At the r²SCAN ΔSCF on r²SCAN+rVV10 geometries level, an Al atom (bonded to O and 2 C, and to O of the surface) of intact adsorbed AlMe2(OiPr) on silicon (100) surface (2×1) whose dimers each carry one hydrogen atom and one OH group, with all the groups on the same side of the row (adsorbed at an areal density of 0.85/nm²) (remark: its lab check passed, but had no case like this; its calibration, in a metal, may not carry over) shows an Al 2p3/2 BE (vs. E_vac of the adsorbate-free surface, one-point calibration to experiment) of 77.39 eV.
At the B2GP-PLYP-D3(BJ)//ωB97X-D3(BJ) level, the reaction Rh(PF3)4(g) + e⁻ → Rh(PF3)3(g) + PF3⁻(g) (remark: not checked against measurements) shows a thermochemical threshold Eth(0 K) of 1.83 eV.
According to r²SCAN, oxygen vacancy near the a-Al2O3/a-InGa3Zn2O8 interface (site with 2 Ga and 2 Zn neighbors in amorphous InGa3Zn2O8, 2.4 Å away from interface 1, electron chemical potential at the a-InGa3Zn2O8 VBM, with respect to O2 molecules) (remark: one site in one model; includes a wider rearrangement of the stack; not converged with the cell's size; a lower structure may be missing; not checked against measurements) has a formation energy for a defect charge of +2 of 0.50 eV.
At the HSE level, a native oxygen interstitial (O(i)) in α-aluminium oxide (charge -1, spin 1/2, about C2 symmetry, nucleus: Al with 6 O at 1.86 to 1.99 Å, 2.78 Å from the atom with the most spin, mean of 2 alike) (remark: this charge is never the stable one) shows a Voronoi spin population of the atom of -0.001 electrons.
At the HSE06 on r²SCAN geometries level, an In atom (bonded to 6 O at 2.07 to 2.41 Å) in non-crystalline In–Ga–Zn oxide with [In]:[Ga]:[Zn] = 1:3:2 (quenched sample no. 2, free of defects) (remark: such values missed their lab check, which had only other elements; a learned potential made the glass) shows a ¹¹⁵In NQCC (C_Q) of -250 MHz.
At the PBEsol on HSE06 geometries level, a substitutional copper impurity at the titanium site (CuTi) in rutile titania (P42/mnm) (charge +2, spin 5/2, about C1 symmetry, nucleus: O with 3 Ti at 1.91 to 2.03 Å, 3.51 Å from the atom with the most spin, mean of 2 alike) (remark: a lower, rearranged state exists; not a gapped ground state in this method) shows an a_iso(¹⁷O) of -0.60 MHz, an A_dip(¹⁷O) (A∥ = A_iso + 2A_dip) of -1.35 MHz and a Voronoi spin population of the atom of 0.051 electrons.
At the scalar-relativistic MP2 level, the isolated neutral Mo–W diatomic system (lowest-energy electronic solution found, vs. two non-interacting atoms) (remark: not checked against measurements; lacks spin-orbit coupling, which matters here; less sure, as one determinant describes the pair poorly; far from CCSD(T), as second order isn't enough) shows an E_int at R = 1.4 Å of 18.69 eV and an E_int at R = 1.5 Å of 6.714 eV.
According to transition-state theory with Eckart tunneling on PBE0-D3(BJ)//ωB97X-D3(BJ), the gas-phase reaction Hf(CH3O)(MeCp)2(CH3) + cyclo[OSiH2OSiH2] → Hf(OSiH2OSiH2OCH3)(MeCp)2(CH3) (second reactant: a molecular model of a siloxane ring of two Si; surface modeled: silica) (remark: not checked against measurements; in ωB97M-V at 300 °C it's limited by collisions, so only an upper bound; overstated, as the saddle lies below the reactants) has a log₁₀ of the rate coefficient in cm³ molecule⁻¹ s⁻¹ at 100 °C in the high-pressure limit of -9.6, a log₁₀ of the rate coefficient in cm³ molecule⁻¹ s⁻¹ at 200 °C in the high-pressure limit of -9.5, a log₁₀ of the rate coefficient in cm³ molecule⁻¹ s⁻¹ at 300 °C in the high-pressure limit of -9.6 and a log₁₀ of the rate coefficient in cm³ molecule⁻¹ s⁻¹ at 400 °C in the high-pressure limit of -10.0.